Computed values

the reaction (CH3)3CNH2* → CH3C(CH2)(CH3)NH2* + H* on Mo(110) precovered with 2.7 CH2CHCH2 per nm² (1.12 nm² cell) was studied in harmonic transition-state theory on RPBE//rev-vdW-DF2 (remark: any barrier to entering the layer is left out; may be too fast, as any rise to the separated fragments isn't counted), where its log10 of the unblocked reaction probability per gas-surface encounter at 300 °C (no blocking by the layer) equals -15.7.
Reacted MoO2Cl2 (turned into Cl2FMoO2 (with F from the slab, on F and Ti)) on fluorinated anatase TiO2(101), with 5.2 terminal F and 5.2 bridging F per nm² (θ = 0.86 nm⁻²) was studied in r2SCAN on r2SCAN+rVV10 geometries (remark: other products may be lower), where its ΔE_vac (adsorbate-covered minus adsorbate-free surface) equals -0.46 eV.
Within r2SCAN+rVV10, SiH2Cl2 on freestanding 1L-MoSe2 (molecularly adsorbed at 0.66 per nm²) is found to have a Q_Bader(adsorbate), net of -0.01 e and an adsorption-induced vacuum level shift of -0.10 eV.
Within r2SCAN+rVV10, the reaction Si-H + HCl → Si-Cl + H2 of one molecule with one Si-H bond in hydrogenated a-SiCN containing 21 atom % H (Si46N32C26H28 supercell) (at one typical bond of length 1.5 Å, where the Si under attack is bound to H at 1.50 Å and three C at 1.82, 1.84 and 1.88 Å, and the departing H to 1 Si) (remark: barely checked against measurements; the glass is a bond-switching model; other bonds change too; this glass's gap and easiest reactions may be those of defects; probably about 0.2 eV too low, to judge by coupled cluster on molecules) is found to have a transition-state energy relative to the gas-phase molecule and pristine glass of 1.26 eV and an activation energy relative to the molecule's lowest-energy state next to the bond of 0.55 eV.
Within ωB97M-V//ωB97X-D3(BJ), the gas-phase dissociative electron attachment e⁻ + ScCl2(NHtBu) → ScCl(NHtBu) + Cl⁻ (remark: not checked against measurements) is found to have a 0 K thermochemical threshold energy of 1.75 eV.
Within binary-encounter-Bethe (BEB) theory on G0W0 levels//ωB97X-D3(BJ), gaseous TiCl4(AsH3) (name: (arsine)tetrachlorotitanium) (remark: not checked against measurements) is found to have a 100 eV total electron ionisation (EI) cross-section of 21.4 Å², a 200 eV total electron ionisation (EI) cross-section of 16.4 Å², a 500 eV total electron ionisation (EI) cross-section of 9.39 Å² and a 1000 eV total electron ionisation (EI) cross-section of 5.62 Å².
Within RPBE on rescaled rev-vdW-DF2 geometries, substitutional Rh replacing one Ti atom at a depth of 0.2 Å beneath the TiN(100) surface (remark: the same calculation in rev-vdW-DF2 missed its lab check on pure metals) is found to have a substitution energy of Rh for Ti relative to bulk Rh and bulk Ti of 4.38 eV and a ΔE_seg (this site minus the equivalent site at 4.2 Å depth) of -1.10 eV.
Within PBEsol on rescaled r2SCAN geometries, a free-standing 2.29 nm thick (110) film of OsSi [Pm-3m] (11 atomic layers, 300 K, current along [001]) (remark: not checked against measurements) is found to have a width-normalised Sharvin conductance G_Sh/W of 17.4 G₀/nm, a ballistic conductance normalised to cross-sectional area of 0.590 ×10¹⁵ S/m², a ballistic conductance per unit area normalised by its bulk value of 1.33 and an electrical conductivity normalized to the bulk value for the same constant relaxation time of 0.941.
Within PBEsol on HSE06 geometries, the Zn_{Sn}–Zn_{Sn} center in cassiterite (O2Sn) (charge -3, spin 1/2, about Cs symmetry, nucleus: Sn with 6 O at 2.01 to 2.10 Å, 3.69 Å from the atom with the most spin) (remark: a mean over unlike nuclei or directions; another electronic state than HSE06's; the isotropic part lacks core polarization) is found to have a Fermi contact term of the ¹¹⁹Sn hyperfine interaction of 29.4 MHz and an anisotropic part (A∥ − a)/2 of the ¹¹⁹Sn hyperfine interaction of -0.65 MHz.
Bi_{Ga} in AlGa3P4 [P-43m] (ordered alloy) was studied in HSE06 (remark: a further charge may be stable), where its highest stable defect charge state equals 2 e and its minimum stable charge state equals 0.00 e.
Within rev-vdW-DF2, an interstitial O atom beneath the Pt(111) surface (14.8 O/nm² adlayer (7 per cell), weakest-bound atom placed in its most stable position at most 2.15 Å beneath the surface, all others adsorbed) (remark: a host atom moved far off its site; metastable, as a structure with a displaced host atom lies lower) is found to have a lowest of the three vibrational frequencies of O (host atoms fixed) of 436 cm⁻¹, an O vibrational frequency (second highest of three modes, frozen lattice) of 620 cm⁻¹ and a highest of three vibrational eigenfrequencies with only the O atom free to move of 659 cm⁻¹.
Within ωB97M-V/SMD//B3LYP-D4 with no outer waters, the aqueous conversion of [WO(C4H4O6)(OH)(H2O)] (distorted square pyramidal, doublet, ligand bound by 1 alcohol O and 1 carboxyl O, protonated at alcohol O and carboxyl O) to [W(C4H4O6)(OH)3(H2O)] (octahedral, doublet, ligand bound by 1 alcohol O and 1 carboxyl O, protonated at alcohol O and carboxyl O) (balanced by liquid water; ligand, in any protonation state: L-tartrate) (remark: not checked against measurements) is found to have a standard Gibbs energy difference (products − reactants) at 25 °C of 18.6 kJ/mol.